Computed values

Ni5Pt3 (space group Cmmm), (110) surface, ending in half a plane of Ni over NiPt by DFT (r2SCAN) => workfunction 4.6 eV
β-trisilicon tetranitride (space group P63/m), P_{Si}–O_{i} center by PBE0 (remark: the host may rearrange around O_i(-2)) => complex binding energy (energy cost of separating the pair) for P_{Si}^+ + O_{i}^2- → (P_{Si}-O_{i})^- 1.90 eV
BaPd2As2 (space group P4/mmm), (100) surface, ending in BaPd over PdAs2 by DFT (r2SCAN) => workfunction 2.7 eV
diamond (carbon), Cl_{i} center by DD-RSH-CAM => (+/0) charge transition level above the VBM 2.17 eV, (+/0) charge transition level below the CBM 3.41 eV, (0/-) charge transition level above the VBM 3.24 eV, (0/-) charge transition level below the CBM 2.34 eV
hexagonal SrAl2O4 (strontium monoaluminate) (space group P63), Cl_{O} center, Wyckoff position 6c at (0.21, 0.42, 0.82), growth conditions giving the defect its lowest formation energy by r2SCAN with HSE06 band edges => energy of defect formation with the Fermi level at the gap centre 1.40 eV
rhombohedral HfS2 (hafnium disulphide) (space group R-3m), Cl_{S} center, 6c site (0, 0, 0.21) by r2SCAN+rVV10 with HSE06 band edges => (+/0) charge transition level above the VBM 1.80 eV, (+/0) charge transition level below the CBM 0.02 eV
tetragonal Ca2GeSiN4 (space group I-4), Al_{Ge} center by r2SCAN with HSE06 band edges => full width at half maximum of the emission band at 300 K for electron capture at charge 0 0.57 eV
orthorhombic TiNiSi (space group Pnma), (001) surface, ending in Ti over Si by DFT (r2SCAN) => workfunction 3.9 eV